Calculations on LaNbO6Pb2 (C2/m) (+0.5% biaxial strain in the (010) plane) with PBE yield a mean electron effective mass of 0.37 m_e. With PBEsol, we obtain for ordered Hf0.5Zr0.25Ti0.25O2 (P-42m) (-1.2% biaxial strain in the (001) plane) a mean electron effective mass of 2.00 m_e. Calculations on O3W (Cmcm) with PBE yield a mean electron effective mass of 0.37 m_e. In experiments on O3W (P21/c), the electron mass is 0.9 m_e (298 K, approximate value). Calculations on Al6As2P3Sb (Cm) with PBEsol+D3 (remark: doubtful) yield a mean electron effective mass of 0.31 m_e. Calculations on α-cristobalite SiO2 (P41212) with PBE yield a mean electron effective mass of 0.55 m_e. In experiments on SiO2 (amorphous), the electron mass is 0.5 m_e (film, tunnelling effective mass, thermally grown thin oxide, Fowler-Nordheim tunnelling). With LDA, we obtain for MoSeTe (R3m) a mean electron effective mass of 0.48 m_e. With LDA, we obtain for ordered WS0.25Se1.75 (P3m1) (+2.4% biaxial strain in the (0001) plane, other dimensions held) a mean electron effective mass of 0.46 m_e. With PBE+D3(BJ), we obtain for Cl8SnZr (P2) (remark: doubtful) a mean electron effective mass of 3.69 m_e. Calculations on B6N5P (Cm) with GFN1-xTB (tight binding) yield a mean electron effective mass of 1.51 m_e. Calculations on MgPbSSe (Pmm2) with PBE yield a mean electron effective mass of 0.13 m_e. Calculations on AuCuLa2Se4 (Pma2) (-2.4% biaxial strain in the (001) plane) with PBEsol (remark: doubtful: the differences between the cells may be largely numerical noise or rounding) yield a mean electron effective mass of 0.43 m_e. With r2SCAN, we obtain for Na3Se4SrY (P-43m) (on the lattice of Na3CaYSe4) a mean electron effective mass of 1.38 m_e. With PBE, we obtain for ordered In0.8Al0.2Sb (Imm2) (on the lattice of Ga4AlSb5) a mean electron effective mass of 0.05 m_e. Calculations on O7Sc2Ti2 (Fd-3m) with PBEsol yield a mean electron effective mass of 1.08 m_e. With PBEsol, we obtain for ordered AlP0.25As0.75 (P-4m2) a mean electron effective mass of 0.30 m_e. With PBE, we obtain for orthorhombic GeN2Zn a mean electron effective mass of 0.17 m_e. Calculations on ordered GeS0.25Se0.75 (Pm) (+1% biaxial strain in the (001) plane, other dimensions held) with rev-vdW-DF2 yield a mean electron effective mass of 0.26 m_e. With LAK, we obtain for GeHf2O8Zr (Cmmm) a mean electron effective mass of 0.78 m_e. With PBEsol, we obtain for AlGaInP3 (P3m1) a mean electron effective mass of 0.13 m_e. Calculations on ordered MoSe1.5Te0.5 (P3m1) (+2.4% biaxial strain in the (0001) plane, other dimensions held) with PBE+D3(BJ) yield a mean electron effective mass of 0.69 m_e. With MS2, we obtain for ordered Sn0.5Si0.5O2 (C2) (+1% uniaxial strain along [001]) a mean electron effective mass of 0.62 m_e. With mBJ, we obtain for AsO8PSc2 (I-4m2) (+1.5% biaxial strain in the (001) plane) (remark: doubtful: the k-points may have missed a band edge, or a crossing of bands) a mean electron effective mass of 1.05 m_e. Calculations on BGa2P3 (Imm2) (-3% biaxial strain in the (001) plane) with PBEsol yield a mean electron effective mass of 0.29 m_e. With PBE, we obtain for Ga3AlN4 (Amm2) a mean electron effective mass of 0.20 m_e.